Simulation summary

Li13InNb14O28 (space group R3, no. 146) was studied in HSE06 with spin-orbit coupling, where its calculated band gap equals 1.83 eV.
ZnGa3TiN5 (space group P1, no. 1) was studied in r²SCANh, where its calculated band gap equals 3.54 eV.